Simulation summary

DFT-PBEsol run on Ti12In2GaSn (P-6m2, #187) (remark: doubtful: the cell and its end members may not have kept one structure) finished: Ti6InGa–Ti6InSn mixing energy (P-6m2 endmembers as reference) = -1.151 meV atom⁻¹